First-principles data

COOH* → CO$_2$* + H* on Rh(211) already carrying 5.6 × 10¹⁴ CO/cm², simulation cell of 1.07 nm² in the surface plane by harmonic transition-state theory on rev-vdW-DF2 (remark: this method missed its lab check on clean surfaces' barriers; the barrier may be too high, as the path starts above the reactants' lowest state) -> log₁₀ of the forward rate constant k$_f$ (s⁻¹) at 200 °C 4.7, log₁₀ of the forward rate constant k$_f$ (s⁻¹) at 300 °C 6.2, log₁₀ of the forward rate constant k$_f$ (s⁻¹) at 400 °C 7.2, common logarithm of the rate constant of the back reaction in s⁻¹ per site, at 300 °C and unit coverages 3.5
CH$_3$CH(CH$_2$)CH$_3$(ads) → CH$_3$C(CH$_2$)CH$_3$(ads) + H(ads) on Al-terminated D023-ZrAl$_3$(110) by rev-vdW-DF2 -> d(C–H) at the transition state for the bond being cleaved 1.64 Å, magnitude of the TS imaginary frequency with the slab atoms held fixed 818 1/cm, net adsorbate charge at the transition state from Bader analysis -0.86 e, zero-point vibrational energy correction to the forward reaction barrier -0.17 eV
isolated neutral Os–Hg atom pair, lowest-lying state found, central collision (b = 0), energy in the centre-of-mass frame by scalar-relativistic Hartree-Fock (remark: not checked against measurements; lacks spin-orbit coupling, which matters here) -> internuclear separation at closest approach for E = 1 eV 2.573 Å, internuclear separation at closest approach for E = 3 eV 2.207 Å, internuclear separation at closest approach for E = 10 eV 1.896 Å, internuclear separation at closest approach for E = 30 eV 1.607 Å, internuclear separation at closest approach for E = 100 eV 1.286 Å
amorphous ternary oxide containing indium and gallium in a mole ratio of 2 to 1, In atom (bonded to 6 O; 3.85 Å from the defect) at an O vacancy (charge +2; the missing O was bonded to 4 In; nearest metals In at 2.3 Å, In at 2.4 Å, In at 2.5 Å, In at 2.8 Å and In at 3.0 Å) by HSE06 on r²SCAN geometries (remark: such values missed their lab check, which had only other elements; a learned potential made the glass; the sign means little, as η is near 1) -> ¹¹⁵In quadrupolar coupling constant C_Q -274 MHz
gas-phase conversion of SiHBr$_3$ to SiH$_2$Br$_2$ via protonolysis by H$_2$ with release of HBr by r²SCAN-D4//ωB97X-D3(BJ) -> enthalpy of reaction at 298 K 78.8 kJ mol⁻¹
rocksalt MgO, Li in an interstitial position ($\mathrm{Li_{i}}$), in the q = +1 charge state by HSE06 (partly with r²SCAN force constants) + T-matrix (remark: not checked against measurements; the defect's scattering is probably a little low; a charged defect's resonance can depend on the cell's size) -> lowest resonance frequency in phonon scattering from the phase shifts, including broad resonances 7.2 THz
tetragonal IrO$_2$ in No. 136, Ta in an interstitial position ($\mathrm{Ta_{i}}$) by r2SCAN -> Ta Bader charge 2.50 e, local magnetic moment on Ta 0 Bohr magnetons, trace of the relaxation volume tensor 14.7 Å3, closest Ta-O contact 2.04 Å, closest Ta-Ir contact 2.50 Å
AlH(CH$_3$) surface species on the mixed Al–Ni termination of NiAl(110) with cyclopentadienyl (Cp) preadsorbed at an areal density of 3.7 nm⁻², simulation cell of 1.64 nm² in the surface plane by rev-vdW-DF2 (remark: this method missed its lab check on clean surfaces) -> formation energy referenced to solid aluminum and CH$_4$ gas 0.06 eV
InGaZnO4 in P2/m, F on O's site next to Li on Zn's site, with its cations ordered, on the O site with 3 In + 1 Zn neighbours at a mean 2.12 Å, net spin 1 μB at charge +1 and 0 μB at charge 0, in a metastable form at charge +1 by HSE06 + one-dimensional multiphonon theory (remark: other routes probably dominate; such values missed their lab check badly, and real capture can be far faster) -> electron capture cross-section σ$_n$ at 300 K via direct multiphonon emission, defect charge q = +1 before capture 8.9e-23 cm², electron capture cross-section σ$_n$ at 150 K via direct multiphonon emission, defect charge q = +1 before capture 3.4e-24 cm², electron capture cross-section σ$_n$ at 450 K via direct multiphonon emission, defect charge q = +1 before capture 1.1e-21 cm², direct multiphonon rate coefficient for electron capture at T = 300 K into the defect with initial charge q = +1 2.1e-15 cm³/s, E$_σ$ for electron capture near 300 K, initial charge state q = +1 0.16 eV
wurtzite AlN in No. 186, complex of B at the Al position and S at the N position (BAl–SN), charge -1, atom: S with 3 Al at 2.17 to 2.20 Å and 1 B at 2.72 Å, part of the defect by PBEsol ΔSCF on r²SCAN geometries (remark: such values missed their lab check, which had only other elements) -> S 2p BE shift referenced to the sulfur-on-nitrogen defect with charge +1 -1.84 eV
wurtzite-structure AlN containing 8.33 at.% strontium and 8.33 at.% zirconium relative to total cations, zero stress, single Al$_{40}$Sr$_4$Zr$_4$N$_{48}$ SQS, homogeneous polarization switching via the nonpolar h-BN-like phase by LDA (remark: not checked against measurements) -> energy barrier to polarisation reversal, ΔE$_b$ 216.5 meV per formula unit, energy difference between the reversed and initial states at fixed dopant positions 24.4 meV per formula unit, ferroelectric polarization P$_s$ along c, half of the total reversal 2P_s 123.9 μC/cm²
amorphous SiO2 with one OH group to six Si (modelled as Si36O75H6), reaction Si-O + CH3OH → Si-OCH3 + H-O of one molecule with one Si-O bond, mean over 3 typical bonds by rev-vdW-DF2 on r²SCAN+rVV10 geometries (remark: the same calculation in r2SCAN+rVV10 missed its lab check on reaction energies; the glass is a bond-switching model; at some sites it includes a lasting rearrangement of the glass) -> overall reaction energy from the free gas molecule and guest-free glass to the product (negative if downhill) 0.67 eV